First-principles data

crystal & system & method & remark & segregation energy from a substitutional site in bulk NiSi (negative if bound) [eV] \\
\hline
antimony substituted for silicon at the (011) twin boundary in MnP-structured NiSi & substituting for Si 0.9 Å from the boundary plane, one solute atom per 0.66 nm² & r²SCAN & not checked against measurements & -0.24 \\